According to r2SCAN, ordered CuHf<sub>1.5</sub>Zr<sub>0.5</sub> [Cm, #8] (remark: doubtful: it includes the strain energy of another functional's geometry) has a formation energy from the elements of -0.1 eV atom⁻¹.
At the LDA+U level, Pb<sub>2</sub>SnTiO<sub>6</sub> [P4mm, #99] shows a calculated widest band gap in the vicinity of the Fermi level of 2.252 eV and a calculated energy gap between occupied and unoccupied states of 2.252 eV.
In the lab, InP (F-43m) shows a surface energy of 0.86 J/m² (single crystal, (110) face, indentation bend fracture). According to r2SCAN, the (11-20) facet of wurtzite indium monophosphide [P6<sub>3</sub>mc, #186] (slab thickness = 4.2 Å) has a γ<sub>surf</sub> of 0.6 J/m2.
According to PBE, NiAg<sub>3</sub> [Pm-3m, #221] has a ⟨v<sub>F</sub>⟩ of 4.767 10⁵ m/s.
Experimentally, undoped S (Fddd) has a band gap of 2.65 eV (direct). At the PBE+D3(BJ) level, an O<sub>i</sub><sup>×</sup> center in S (elemental sulfur) [P3<sub>1</sub>21, #152] (supercell of 24 atoms) shows a calculated widest band gap in the vicinity of the Fermi level of 1.943 eV and a calculated energy gap between occupied and unoccupied states of 1.943 eV.
According to PBE, InGaPAs [R3m] has an atomic volume of 25 A^3/atom.
At the PBE level, NbW [Cmme] shows a density of states within about 0.2 eV of the Fermi energy of 0.649 states/eV per atom.
According to r2SCAN+D3(BJ), ordered In<sub>0.5</sub>Ga<sub>0.5</sub>Te<sub>0.5</sub>Se<sub>0.25</sub>S<sub>0.25</sub> [Cm, #8] has a mass density of 5.224 g/cm3, a mean NN distance of 2.533 Å, an a of 17.00 Å, a b of 4.001 Å, a c of 6.937 Å and a lattice angle β of the conventional cell of 97.89 degrees.
At the r2SCAN level, ordered Zr<sub>0.5</sub>Ti<sub>0.5</sub>N [P-6m2, #187] (remark: doubtful: it includes the strain energy of another functional's geometry) shows a formation energy from the elements of -1.8 eV atom⁻¹.
In experiments on MgO (Fm-3m), the electron affinity is 1 eV. According to r2SCAN+rVV10, the (001) facet of MgO (magnesium monoxide) [Fm-3m, #225] (slab thickness = 12.6 Å) has a CBM depth below vacuum of 1.2 eV.
At the MACE-MPA-0+D3(BJ) (machine-learned potential) level, Zn<sub>2</sub>ScGa<sub>3</sub>O<sub>8</sub> [R-3m, #166] shows a Hill shear modulus of 69.96 GPa, an isotropic Young's modulus in the Voigt–Reuss–Hill (VRH) scheme of 185.0 GPa, a maximum zone-centre phonon frequency ω<sub>max</sub> of the modelled cell of 649.9 cm^-1, a ZnGa<sub>2</sub>O<sub>4</sub>–ZnSc<sub>2</sub>O<sub>4</sub> mixing energy (Fd-3m endmembers as reference) of 28.46 meV per atom, a Poisson's ratio from the Hill-averaged bulk and shear moduli of 0.322 and a speed of sound (longitudinal, polycrystalline) of 6.940 km/s.
At the PBEsol level, an Al<sub>Si</sub> center (site 4 of 5) in ordered TiGe<sub>0.25</sub>Si<sub>1.75</sub> [C2, #5] (doped with 14.3% aluminum) shows an a of 4.817 Å, a b of 8.258 Å, a c of 8.620 Å, an average of the 10 shortest interatomic distances from the doping site of 2.696 Å and a change in cell volume per atom of 2.148 %.
At the LDA level, a (0001) slab of Sb (elemental antimony) (~7 Å thick, outermost Sb replaced by Sn) shows a density of states within about 0.2 eV of the Fermi energy of 0.646 states/eV per atom.
At the PET-OMAD-S (machine-learned potential) level, GaAlO<sub>3</sub> [R-3, #148] shows an atomic volume of 9 A^3/atom.
At the r2SCANh level, ordered W<sub>0.25</sub>Mo<sub>0.75</sub>S<sub>2</sub> [Pmm2, #25] shows a calculated widest band gap in the vicinity of the Fermi level of 1.345 eV and a calculated energy gap between occupied and unoccupied states of 1.345 eV.
According to PBE, MnP-type PdSi [Pnma] has a density of states within about 0.2 eV of the Fermi energy of 0.273 states/eV per atom.
According to PBE, the (100) facet of LaNi<sub>2</sub>SnSi [I4mm, #107] (slab thickness = 8.5 Å) has a γ<sub>surf</sub> of 1.1 J/m2.
At the HSE06@PBE level, the (11-20) facet of ordered Mg<sub>0.5</sub>Zn<sub>0.5</sub>Te [R3m, #160] (slab thickness = 6.6 Å) shows a calculated band gap of 2.6 eV.
According to HSE03, the (110) facet of EuS (europium monosulfide) [Fm-3m, #225] (slab thickness = 6.1 Å) has a maximum atom-resolved spin moment of 6.739 μB.
According to HSEsol, the (11-20) surface of SnSi3 [P3m1] (6.0 Å film, hydrogen-capped) has a calculated min. direct gap of 2.985 eV.
According to LDA, Li2AgPd [Fm-3m] has an atomic volume of 13 A^3/atom.
At the PBEsol level, the (101) facet of ScV<sub>4</sub>N<sub>5</sub> [P4/mmm, #123] (slab thickness = 8.5 Å) (remark: doubtful: the cells may differ in a second way, such as a distortion that only some of them made, so their differences needn't come from the stated change) shows a workfunction of 3.0 eV.
According to PBEsol, a neutral N interstitial in HfMoN2 [P-6m2] (36-atom cell) has a max. displacement of host atoms of 0.661 Å.
According to LDA, the (10-11) surface of Mg3Cd [P63/mmc] (11.0 Å film) (remark: doubtful) has a density of states within about 0.2 eV of the Fermi energy of 0.500 states/eV per atom.
At the PBEsol level, a V<sub>Mo</sub><sup>×</sup> center (next to 3 S and 3 Se) in a sheet of Mo<sub>3</sub>S<sub>4</sub>Se<sub>2</sub> (supercell of 27 atoms) shows a thickness between the outermost atoms of 3.434 Å, a mean outward relaxation of the nearest neighbours around the defect of -0.059 Å and a max. displacement of host atoms of 0.369 Å.
At the PBEsol level, the (100) facet of ordered W<sub>0.5</sub>Mo<sub>0.5</sub> [Cmmm, #65] (slab thickness = 9.4 Å) shows a workfunction of 4.1 eV.
At the PBE level, W2Ni3Si [P63/mmc] shows a density of states within about 0.4 eV of the Fermi energy of 0.939 states/eV per atom.
According to SevenNet-0 (machine-learned potential), vanadium replacing Nb in NbSnS<sub>4</sub> [P3m1, #156] (1-in-4 replacement) (remark: doubtful: it includes the strain energy of another functional's geometry) has a ΔE<sub>sub</sub> of 0.5 eV.
At the PBEsol level, the (11-20) facet of HfTa [R-3m, #166] (slab thickness = 7.6 Å) shows a γ<sub>surf</sub> of 2.2 J/m2.
According to HSE06@PBE, the (11-20) facet of MgCd<sub>2</sub>S<sub>2</sub>Se [P3m1, #156] (slab thickness = 8.4 Å) has a CBM depth below vacuum of 3.9 eV.
According to PBE+D3(BJ), a Br<sub>Te</sub> center in HfSiTe (hafnium silicon telluride) [P4/nmm, #129] (1-in-8 replacement) has a density of states within about 0.4 eV of the Fermi energy of 0.232 states/eV per atom.
At the PBE level, the (11-20) facet of PbSnSTe [R3m, #160] (slab thickness = 4.4 Å) shows a mean NN distance of 2.747 Å, an extent of the slab's atomic coordinates along the surface normal of 2.198 Å and a minimum atomic pair distance r<sub>min</sub> of 2.621 Å.